Computed values

the reaction Al(C2H5)F* → AlF* + C2H5* on Al-terminated Al3Ti(110)
functional: RPBE//rev-vdW-DF2
remark: the top lies below the separated reactants or products
activation barrier from the adsorbed reactant: 0.51 eV

the reaction BH3* → BH2* + H* on Rh(111) precovered with 4.0 Cl per nm², 1.01 nm² cell
functional: RPBE//rev-vdW-DF2
activation barrier from the adsorbed reactant: 0.11 eV
reverse activation barrier from the separately adsorbed products: 0.12 eV
energy of the transition state less that on the clean surface, both relative to the gas: 0.45 eV

the reaction Pt(CH3)(Cp)* → Pt(CH3)* + (Cp)* on Si-terminated PtSi(011) (axes b < a < c)
functional: optB88-vdW//rev-vdW-DF2
remark: the same calculation in rev-vdW-DF2 missed its lab check; the surface itself rearranges
activation barrier from the adsorbed reactant: 0.44 eV

SiH$_2$F$_2$(a) → SiHF$_2$(a) + H(a) on the Si-terminated (111) face of CoSi$_2$
functional: optB88-vdW//rev-vdW-DF2
remark: the same calculation in rev-vdW-DF2 missed its lab check; the saddle is mainly another motion than the bond's breaking
activation barrier from the adsorbed reactant: 0.44 eV
energy of the transition state relative to the gas-phase reactant: 0.16 eV

reaction Ru(cyclo[C(CH2)CHCHCHCH])(MeCp)* → Ru(MeCp)* + cyclo[C(CH2)CHCHCHCH]* on Ru(0001)
functional: r²SCAN+rVV10//rev-vdW-DF2
remark: the same calculation in rev-vdW-DF2 missed its lab check
activation barrier from the adsorbed reactant: 0.05 eV

the reaction NH2N* → NH2* + N* on N/Ti-terminated TiN(100)
functional: optB88-vdW//rev-vdW-DF2
remark: the same calculation in rev-vdW-DF2 missed its lab check
activation barrier from the adsorbed reactant: 1.10 eV

the reaction MoO2I* → MoOI* + O* on Mo(110) precovered with 6.2 O per nm², 1.12 nm² cell
functional: rev-vdW-DF2
remark: this method missed its lab check on clean surfaces' barriers; the layer rearranges into a higher form than its reference, and a lower one may exist
activation barrier from the adsorbed reactant: 0.33 eV
reverse activation barrier from the separately adsorbed products: 1.00 eV

BN(C(CH$_3$)(NCH$_3$))(CH$_3$)* → Me-amd* + B* on Cu(111), Me-amd: N,N'-dimethylacetamidinate
functional: r²SCAN+rVV10//rev-vdW-DF2
remark: the same calculation in rev-vdW-DF2 missed its lab check
activation barrier from the adsorbed reactant: 1.98 eV

reaction IrF* → Ir* + F* on Ir(211) precovered with 5.5 F per nm², 1.09 nm² surface supercell
functional: rev-vdW-DF2
remark: this method missed its lab check on clean surfaces' barriers; the barrier may be too high, as the path starts above the reactants' lowest state
activation barrier from the adsorbed reactant: 1.62 eV
energy of the transition state less that on the clean surface, both relative to the gas: 1.59 eV

elementary step Al(CH$_3$)$_2$BrCl* → Al(CH$_3$)BrCl* + CH$_3$* on Al-terminated γ-phase TiAl(110)
functional: r²SCAN+rVV10//rev-vdW-DF2
remark: the same calculation in rev-vdW-DF2 missed its lab check; a lower path, on which other bonds change too, may exist; the slab's lower magnetic state isn't used
activation barrier from the adsorbed reactant: 1.16 eV

CH$_3$C(CH$_2$)(CH$_3$)N(ads) → CH$_3$C(CH$_2$)CH$_3$(ads) + N(ads) on the W(110) surface
functional: rev-vdW-DF2
remark: this method missed its lab check
activation barrier from the adsorbed reactant: 0.71 eV

the reaction CHCHC* → CHC* + CH* on Si-terminated NiSi2(111)
functional: r²SCAN+rVV10//rev-vdW-DF2
remark: the same calculation in rev-vdW-DF2 missed its lab check; a much lower path may exist
activation barrier from the adsorbed reactant: 2.91 eV